First-principles data

The 24 Ga atoms in amorphous InGaZnO4 of low density (5.24 g/cm³) (defect-free, quenched sample 6) was studied in r2SCAN with semicore states (remark: such values missed their lab check; a learned potential made the glass), where its average absolute nuclear quadrupole coupling constant C_Q of ⁷¹Ga across all sites equals 17.0 MHz, its average magnitude of C_Q(⁷¹Ga) for the 21 Ga atoms bonded to 4 O equals 17.6 MHz and its average magnitude of C_Q(⁷¹Ga) for the 3 Ga atoms bonded to 5 O equals 12.9 MHz.
The 60 Ga atoms in amorphous indium-gallium oxide (1:5 In:Ga) (defect-free quenched configuration #2) was studied in DFT (r2SCAN) (remark: such values missed their lab check; a learned potential made the glass), where its average absolute nuclear quadrupole coupling constant C_Q of ⁷¹Ga across all sites equals 16.1 MHz, its average magnitude of C_Q(⁷¹Ga) for the 34 Ga atoms bonded to 4 O equals 15.8 MHz, its average magnitude of C_Q(⁷¹Ga) for the 20 Ga atoms bonded to 5 O equals 17.9 MHz and its average magnitude of C_Q(⁷¹Ga) for the 6 Ga atoms bonded to 6 O equals 11.9 MHz.
Within DFT (r2SCAN), the 60 Ga atoms in amorphous gallium-zinc oxide (5:1 Ga:Zn) (defect-free quenched configuration #2) (remark: such values missed their lab check; a learned potential made the glass) is found to have an average absolute nuclear quadrupole coupling constant C_Q of ⁷¹Ga across all sites of 16.8 MHz, an average magnitude of C_Q(⁷¹Ga) for the 39 Ga atoms bonded to 4 O of 17.7 MHz and an average magnitude of C_Q(⁷¹Ga) for the 21 Ga atoms bonded to 5 O of 15.3 MHz.
The 6 Ga atoms in amorphous mixed oxide of indium, gallium and zinc in the atomic proportions 10:1:1 (defect-free quenched configuration #2) was studied in LAK on r2SCAN geometries (remark: such values missed their lab check; a learned potential made the glass), where its average absolute nuclear quadrupole coupling constant C_Q of ⁷¹Ga across all sites equals 13.6 MHz, its average magnitude of C_Q(⁷¹Ga) for the 3 Ga atoms bonded to 4 O equals 14.1 MHz and its average magnitude of C_Q(⁷¹Ga) for the 3 Ga atoms bonded to 5 O equals 13.1 MHz.
Within DFT (r2SCAN), the 14 Ga atoms in amorphous mixed oxide of indium, gallium and zinc in the atomic proportions 2:1:2 (defect-free quenched configuration #3) (remark: such values missed their lab check; a learned potential made the glass) is found to have an average absolute nuclear quadrupole coupling constant C_Q of ⁷¹Ga across all sites of 15.9 MHz, an average magnitude of C_Q(⁷¹Ga) for the 10 Ga atoms bonded to 4 O of 17.7 MHz and an average magnitude of C_Q(⁷¹Ga) for the 4 Ga atoms bonded to 5 O of 11.6 MHz.
Within r2SCAN with semicore states, the 18 Ga atoms in amorphous In-Ga oxide (In:Ga = 3:1) (defect-free, quenched sample 3) (remark: such values missed their lab check; a learned potential made the glass) is found to have an average absolute nuclear quadrupole coupling constant C_Q of ⁷¹Ga across all sites of 18.4 MHz, an average magnitude of C_Q(⁷¹Ga) for the 15 Ga atoms bonded to 4 O of 19.2 MHz and an average magnitude of C_Q(⁷¹Ga) for the 3 Ga atoms bonded to 5 O of 14.8 MHz.
The 48 Ga atoms in amorphous mixed oxide of indium, gallium and zinc in the atomic proportions 1:4:1 (defect-free quenched configuration #1) was studied in r2SCAN with semicore states (remark: such values missed their lab check; a learned potential made the glass), where its average absolute nuclear quadrupole coupling constant C_Q of ⁷¹Ga across all sites equals 17.4 MHz, its average magnitude of C_Q(⁷¹Ga) for the 30 Ga atoms bonded to 4 O equals 17.1 MHz, its average magnitude of C_Q(⁷¹Ga) for the 15 Ga atoms bonded to 5 O equals 19.4 MHz and its average magnitude of C_Q(⁷¹Ga) for the 3 Ga atoms bonded to 6 O equals 11.1 MHz.
The 12 Ga atoms in amorphous mixed oxide of indium, gallium and zinc in the atomic proportions 1:1:4 (defect-free quenched configuration #3) was studied in HSE06 on r2SCAN geometries (remark: such values missed their lab check; a learned potential made the glass), where its average absolute nuclear quadrupole coupling constant C_Q of ⁷¹Ga across all sites equals 14.4 MHz and its average magnitude of C_Q(⁷¹Ga) for the 10 Ga atoms bonded to 4 O equals 13.3 MHz.
Within r2SCAN with semicore states, the 36 Ga atoms in amorphous indium-gallium oxide (1:1 In:Ga) (defect-free quenched configuration #1) (remark: such values missed their lab check; a learned potential made the glass) is found to have an average absolute nuclear quadrupole coupling constant C_Q of ⁷¹Ga across all sites of 17.6 MHz, an average magnitude of C_Q(⁷¹Ga) for the 21 Ga atoms bonded to 4 O of 19.0 MHz and an average magnitude of C_Q(⁷¹Ga) for the 13 Ga atoms bonded to 5 O of 15.3 MHz.
The 6 Ga atoms in amorphous mixed oxide of indium, gallium and zinc in the atomic proportions 5:1:6 (defect-free quenched configuration #3) was studied in r2SCAN with semicore states (remark: such values missed their lab check; a learned potential made the glass), where its average absolute nuclear quadrupole coupling constant C_Q of ⁷¹Ga across all sites equals 19.5 MHz and its average magnitude of C_Q(⁷¹Ga) for the 5 Ga atoms bonded to 4 O equals 20.6 MHz.
Within LAK on r2SCAN geometries, the 18 Ga atoms in amorphous mixed oxide of indium, gallium and zinc in the atomic proportions 1:1:2 (defect-free quenched configuration #5) (remark: such values missed their lab check; a learned potential made the glass) is found to have an average absolute nuclear quadrupole coupling constant C_Q of ⁷¹Ga across all sites of 13.4 MHz and an average magnitude of C_Q(⁷¹Ga) for the 17 Ga atoms bonded to 4 O of 13.0 MHz.
The 21 Ga atoms in amorphous In-Ga-Zn oxide (In:Ga:Zn = 1:3:6) (defect-free, quenched sample 1) was studied in r2SCAN with semicore states (remark: such values missed their lab check; a learned potential made the glass), where its average absolute nuclear quadrupole coupling constant C_Q of ⁷¹Ga across all sites equals 20.7 MHz, its average magnitude of C_Q(⁷¹Ga) for the 18 Ga atoms bonded to 4 O equals 20.9 MHz and its average magnitude of C_Q(⁷¹Ga) for the 3 Ga atoms bonded to 5 O equals 19.0 MHz.